DFT results

compound  case  theory  remark  Voronoi spin population of the atom [electrons]  s contribution to the site's PAW-sphere spin magnetisation [electrons]  site-projected net spin of p character (PAW sphere) [electrons]  d-orbital spin population in the atom's PAW sphere [electrons]
hafnon (HfSiO4)  vacancy–Ti complex (VHf–TiHf), charge -1, spin 1/2, about C1 symmetry, nucleus: Si with 4 O at 1.61 to 1.69 Å, 1.69 Å from the atom with the most spin  HSE  this charge is never the stable one  -0.004  -0.004  -0.009  0.003